DFT results

Within r²SCAN, Ga5Al2SbAs6 (space group R3m) (remark: without LO-TO splitting) is found to have a highest zone-center phonon of 380 cm-1.

PbGaAlSe4 (space group P4/nbm, #125) was studied in B3LYP (remark: without LO-TO splitting), where its highest zone-center phonon equals 390 cm-1.

Mo3Au2 (space group I4/mmm, #139) was studied in PBEsol (remark: without LO-TO splitting), where its highest zone-center phonon equals 260 cm-1.

Within PBEsol, RbLiZnF6 (space group P312, #149) (under uniaxial strain of +0.75% in the [0001] direction) (remark: without LO-TO splitting) is found to have a highest zone-center phonon of 464 cm-1.

ScC3O6H3 (space group R3m) (on the lattice of YC3O6H3) was studied in r²SCAN (remark: without LO-TO splitting), where its highest zone-center phonon equals 3057 cm-1.

Within r²SCAN, MgZr3N (space group Pmmm) (at 8 GPa) (remark: without LO-TO splitting) is found to have a highest zone-center phonon of 600 cm-1.

Within HSE12, HgGa7 (space group Fm-3m, #225) (remark: without LO-TO splitting) is found to have a highest zone-center phonon of 144 cm-1.

Cd3SeTe2 (space group P63mc, #186) was studied in r²SCAN (remark: without LO-TO splitting), where its highest zone-center phonon equals 190 cm-1.

Within r²SCAN, Al2In3Ga3N8 (space group P3m1, #156) (remark: without LO-TO splitting) is found to have a highest zone-center phonon of 815 cm-1.

Within PBEsol, Y2C3N6 (space group C2/m) (-4.5% biaxial strain in the (001) plane) (remark: without LO-TO splitting) is found to have a highest zone-center phonon of 2112 cm-1.

Na2TeCl2Br4 (space group I4/m, #87) was studied in HSE06 (remark: doubtful: it relaxed to a cell whose proportions differ from the given one's by over 8%; without LO-TO splitting), where its highest zone-center phonon equals 279 cm-1.

CdGa4Bi4Te (space group R3m, #160) was studied in r²SCAN (remark: without LO-TO splitting), where its highest zone-center phonon equals 192 cm-1.

K2YO6I (space group Fm-3m, #225) ((001)-plane biaxial strain: +2%) was studied in rVV10 (remark: without LO-TO splitting), where its highest zone-center phonon equals 718 cm-1.

Within PBEsol, L12 CrPt3 (space group Pm-3m) (remark: without LO-TO splitting) is found to have a highest zone-center phonon of 208 cm-1.

Mg3Pt2Au (space group P4/mmm) (-0.75% biaxial strain in the (110) plane) was studied in PBEsol (remark: without LO-TO splitting), where its highest zone-center phonon equals 322 cm-1.

PdTe2 (space group Pnnm, #58) was studied in r²SCAN (remark: without LO-TO splitting), where its highest zone-center phonon equals 145 cm-1.

Within HSE06, CaCo2Si2N (space group I4/mmm) (remark: without LO-TO splitting) is found to have a highest zone-center phonon of 984 cm-1.

Within SevenNet-0 (machine-learned potential), Ti4NbCo5 (space group P4/mmm, #123) (remark: without LO-TO splitting) is found to have a highest zone-center phonon of 207 cm-1.

Within PBEsol, HgZn2SSe2 (space group Cm, #8) (remark: without LO-TO splitting) is found to have a highest zone-center phonon of 299 cm-1.

Within PET-OMAD-S (machine-learned potential), Hf2TiC2 (space group R-3m) (remark: without LO-TO splitting) is found to have a highest zone-center phonon of 626 cm-1.

Within r²SCAN, fluorite-type AuIn2 (remark: without LO-TO splitting) is found to have a highest zone-center phonon of 118 cm-1.

Within Stillinger-Weber (force field), HgZn3S2Te2 (space group P3m1) (remark: without LO-TO splitting) is found to have a highest zone-center phonon of 418 cm-1.

BaRh2P2 (space group I4/mmm) was studied in HSE06 (remark: without LO-TO splitting), where its highest zone-center phonon equals 403 cm-1.

Within HSE06, rutile VO2 (space group P42/mnm) (remark: doubtful: the result may have an error that comes from the set-up or the analysis; without LO-TO splitting) is found to have a highest zone-center phonon of 817 cm-1. Experiment gives VO2 (low-temperature phase, P21/c) a highest zone-centre phonon of 710 cm⁻¹ (infrared-active, E perpendicular to a_m, infrared spectroscopy).